Calculated properties

GaVO₄ (gallium vanadium oxide) (I4̄) / HSE06 hybrid DFT / calculated direct band gap: 5.24 eV
KAu₅S₄ (potassium gold sulfide) (I4/m) / HSEsol / calculated direct band gap: 1.82 eV / volumetric mass density: 7.05 g/cc
Sr₂PdO₃ (strontium palladium oxide) (Immm) / r2SCAN meta-GGA / calculated direct band gap: 0.93 eV
PbHg2Cl6 (P-31m) / HSE06 hybrid DFT / calculated direct band gap: 3.33 eV
Pb(BF4)2 (C2) / r2SCAN meta-GGA / calculated direct band gap: 6.84 eV
HfTi₂O₆ (hafnium titanium oxide) (P312) / r2SCANh / calculated direct band gap: 3.27 eV / volumetric mass density: 6.35 g/cc / formation energy ΔE_cp relative to the most competing phases: 172 meV per atom
CsRb₂Cl₃ (cesium rubidium chloride) (I4/mmm) / r2SCAN+rVV10 / calculated direct band gap: 5.44 eV
CaZr(BO₃)₂ (R3̄) / HSE06 hybrid DFT / calculated direct band gap: 6.29 eV